First-principles data

Bi substituting for Nb (12-fold site) in Nb5Te4 [I4/m] (1 in 15) was studied in DFT-r2SCAN, where its lattice parameter a equals 10.49 Å, its c equals 3.944 Å, its average nearest-neighbor distance at the 12-coordinate dopant site equals 2.962 Å and its relative variation of the volume per atom equals 8.845 %.